When SnPtS4 (P-3m1) is calculated with AK13, the mean electronic relative permittivity is 8.187, the long-wavelength refractive index (mean over directions) is 2.861 and the birefringence (extraordinary less ordinary index) is -0.968.
We ran AM05 on AuCuHgSnS4 (I-4) and found that its formation energy is -0.17 eV per atom.
When YZn2Ge (Amm2) is calculated with DFT (LDA) (remark: doubtful: it includes the strain energy of another functional's geometry), the formation energy is -0.45 eV per atom.
We ran DFT-HSE06 on MgHg2Pb2S5 (Imm2) and found that its lowest optical phonon at the zone centre (negative if imaginary) is -44.73 cm⁻¹.